{"formula": "Ca6Mg2CN", "sg": "P4/mmm, #123", "case": "SL with (m, n) = (2, 2)", "xc": "hybrid DFT (HSE06)", "density of states within about 0.4 eV of the Fermi level [states/eV per atom]": 0.599}
{"formula": "Ba3Ca3S5", "sg": "Cm", "case": "1 + 1 superlattice", "xc": "SCAN+rVV10", "density of states within about 0.4 eV of the Fermi level [states/eV per atom]": 0.335}